DFT results

Crystal & System & Method & Remark & Result \\
\hline
Rh(C2H4)2(acac) adsorbed on Rh(211) precovered with 7.9 O per nm² & 1.78 nm² cell, acac: acetylacetonate & rev-vdW-DF2 & the surface itself rearranges & net Bader charge on the adsorbate 0.51 e; work function change on adsorption -0.95 eV; highest harmonic wavenumber of the adsorbate 3130 cm-1 \\
cyclo[CH2CH2CH2CH2CH] adsorbed on Al/Cu-terminated θ-CuAl2(101) & - & rev-vdW-DF2 & - & net Bader charge on the adsorbate -0.68 e; work function change on adsorption (one adsorbate per 1.41 nm²) -0.21 eV; highest harmonic wavenumber of the adsorbate 2997 cm-1 \\
SiCl adsorbed on Si-terminated Mo3Si(110) precovered with 4.4 Cl per nm² & 1.35 nm² cell & rev-vdW-DF2 & - & net Bader charge on the adsorbate -0.19 e; work function change on adsorption 0.04 eV; highest harmonic wavenumber of the adsorbate 569 cm-1 \\
Mo(N(CH3)2)4 adsorbed on Mo(110) precovered with 14.3 Al per nm² & 1.75 nm² cell & rev-vdW-DF2 & - & net Bader charge on the adsorbate 0.32 e; work function change on adsorption -1.39 eV; highest harmonic wavenumber of the adsorbate 3010 cm-1 \\